* HCOO adsorbed on Ru(0001) precovered with 0.6 cymene per nm², 1.59 nm² cell, cymene: p-cymene: rev-vdW-DF2 q_Bader(ads) -0.63 e, Δφ on adsorption -0.13 eV, ω_max of the adsorbate (harmonic) 2928 cm^-1
* BCl3 adsorbed on Ge(100)-(2×1), with one H on each dimer atom, coverage 0.78 per nm², intact: r2SCAN+rVV10 total Bader charge summed over the adsorbate atoms, net of nuclear charge -0.16 e, adsorption-induced vacuum level shift 0.61 eV
* C2H5SH* on an otherwise adsorbate-free Rh(111) facet, non-dissociative adsorption, θ = 1.01 nm⁻²: r2SCAN+rVV10 (remark: at best metastable, as a reacted form is lower in r2SCAN+rVV10) total Bader charge summed over the adsorbate atoms, net of nuclear charge 0.14 e, ΔΦ -1.18 eV
* Mo(CH3NCH2)(N(CH3)2) adsorbed on the Mo (321) facet: rev-vdW-DF2 q_Bader(ads) -0.93 e, adsorption-induced work function shift Δφ for a surface area of 1.11 nm² per adsorbate -0.78 eV, ω_max of the adsorbate (harmonic) 2990 cm^-1
* Si2Cl6(ads) on bare monoclinic-phase HfO2(-111), non-dissociative adsorption, θ = 0.76 nm⁻²: r2SCAN+rVV10 (remark: at best metastable, as a reacted form is lower in r2SCAN+rVV10) total Bader charge summed over the adsorbate atoms, net of nuclear charge 0.05 e, adsorption-induced vacuum level shift 0.55 eV
* SiMe3(NMe2) adsorbed on amorphous Al2O3 with 7.2 OH per nm², non-dissociative adsorption, θ = 0.90 nm⁻²: r2SCAN+rVV10 (remark: one small patch, and a learned potential made the glass; the surface is metastable, as it has a lower form) total Bader charge summed over the adsorbate atoms, net of nuclear charge 0.01 e, adsorption-induced vacuum level shift -0.80 eV
* NH2/hydroxylated anatase TiO2(001), terminal OH density 4.7 nm⁻², non-dissociative adsorption, θ = 0.78 nm⁻²: r2SCAN+rVV10 (remark: the real surface's reconstruction is left out) total Bader charge summed over the adsorbate atoms, net of nuclear charge 0.07 e, adsorption-induced vacuum level shift -0.45 eV, adsorbate spin magnetic moment from Hirshfeld partitioning (absolute value) 0.91 μB
* ZnEt2 adsorbed on TiN(111), with a full layer of NH in the places of the next N, coverage 0.68 per nm², intact: r2SCAN+rVV10 (remark: an idealized termination) total Bader charge summed over the adsorbate atoms, net of nuclear charge -0.01 e, ΔΦ 0.08 eV
* CH4 on the bare tungsten (110) surface, non-dissociative adsorption, θ = 0.88 nm⁻²: r2SCAN+rVV10 total Bader charge summed over the adsorbate atoms, net of nuclear charge -0.03 e, ΔΦ -0.20 eV
* cyclo-CCH2CH2CHCCHCH2CH adsorption structure on Ir(111): rev-vdW-DF2 q_Bader(ads) -0.40 e, adsorption-induced work function shift Δφ for a surface area of 1.03 nm² per adsorbate -1.17 eV, ω_max of the adsorbate (harmonic) 2969 cm^-1
* atomic hydrogen adsorbed on the Si-terminated (210) surface of TiSi (b < c < a setting): rev-vdW-DF2 q_Bader(ads) -0.61 e, adsorption-induced work function shift Δφ for a surface area of 0.97 nm² per adsorbate -0.08 eV, ω_max of the adsorbate (harmonic) 1201 cm^-1
* CH3CNCH2 adsorbed on Ni/Si-terminated NiSi(111): rev-vdW-DF2 q_Bader(ads) -1.89 e, adsorption-induced work function shift Δφ for a surface area of 1.16 nm² per adsorbate -0.43 eV, ω_max of the adsorbate (harmonic) 3018 cm^-1
* atomic Cl adsorbed on Si(111), with one Cl on each top Si atom, adsorbate density 0.87 nm^-2: r2SCAN+rVV10 (remark: a bond of the surface opens) total Bader charge summed over the adsorbate atoms, net of nuclear charge -0.74 e, adsorption-induced vacuum level shift -0.04 eV, adsorbate spin magnetic moment from Hirshfeld partitioning (absolute value) 0.10 μB
* MoBr adsorbed on Si-terminated Mo3Si(110): rev-vdW-DF2 q_Bader(ads) 0.04 e, adsorption-induced work function shift Δφ for a surface area of 1.35 nm² per adsorbate 0.38 eV, ω_max of the adsorbate (harmonic) 287 cm^-1
* cyclo-C(O)CH2CH2CHCHCH2CH2CH adsorption structure on Cu(111): rev-vdW-DF2 q_Bader(ads) -0.44 e, adsorption-induced work function shift Δφ for a surface area of 0.9 nm² per adsorbate -1.09 eV, ω_max of the adsorbate (harmonic) 3003 cm^-1
* PH2 adsorbed on Co/Si-terminated CoSi(100): rev-vdW-DF2 q_Bader(ads) -0.36 e, adsorption-induced work function shift Δφ for a surface area of 1.17 nm² per adsorbate -0.26 eV, ω_max of the adsorbate (harmonic) 2329 cm^-1
* CH3CH(CH)NCHCNC(CH2)CH2 adsorbed on the Ni(111) surface: rev-vdW-DF2 q_Bader(ads) -1.21 e, adsorption-induced work function shift Δφ for a surface area of 1.32 nm² per adsorbate -0.93 eV, ω_max of the adsorbate (harmonic) 3081 cm^-1
* SiMe3(OMe) adsorbed on α-quartz SiO2(0001) with 9.7 geminal silanols per nm², non-dissociative adsorption, θ = 0.70 nm⁻²: r2SCAN+rVV10 total Bader charge summed over the adsorbate atoms, net of nuclear charge 0.05 e, adsorption-induced vacuum level shift -0.58 eV
* Mo(PF3)3 bound to the silicon-terminated (10-11) face of hexagonal-phase MoSi2: rev-vdW-DF2 q_Bader(ads) -0.14 e, adsorption-induced work function shift Δφ for a surface area of 1.78 nm² per adsorbate 0.42 eV, ω_max of the adsorbate (harmonic) 848 cm^-1
* CoCp(CO)2 adsorbed on bare CoSi2(111), ending in a Si-Co-Si trilayer, non-dissociative adsorption, θ = 0.91 nm⁻²: r2SCAN+rVV10 (remark: partly dissociated, with a bond stretched by over 18%) total Bader charge summed over the adsorbate atoms, net of nuclear charge -0.18 e, ΔΦ -1.16 eV
* MeOH adsorbed on bare NiAl(110), coverage 1.08 per nm², intact: r2SCAN+rVV10 total Bader charge summed over the adsorbate atoms, net of nuclear charge -0.10 e, ΔΦ -1.04 eV
* Ru(CH3NC(CH3)NCH2)(Me-amd) adsorbed on Al-terminated RuAl(100), Me-amd: N,N'-dimethylacetamidinate: rev-vdW-DF2 q_Bader(ads) -2.45 e, adsorption-induced work function shift Δφ for a surface area of 1.61 nm² per adsorbate -0.54 eV, ω_max of the adsorbate (harmonic) 3082 cm^-1
* cyclo[C(CH2CH3)(SiH2)CHCHCHCH] adsorbed on RuSi(110) (CsCl structure) with mixed Ru/Si termination: rev-vdW-DF2 q_Bader(ads) -0.13 e, adsorption-induced work function shift Δφ for a surface area of 0.97 nm² per adsorbate -0.99 eV, ω_max of the adsorbate (harmonic) 3098 cm^-1
* iPrOH adsorbed on Si0.5Ge0.5(100)-(2×1), with one Cl on each dimer atom, non-dissociative adsorption, θ = 0.82 nm⁻²: r2SCAN+rVV10 (remark: one random arrangement of the alloy) total Bader charge summed over the adsorbate atoms, net of nuclear charge -0.02 e, adsorption-induced vacuum level shift -0.41 eV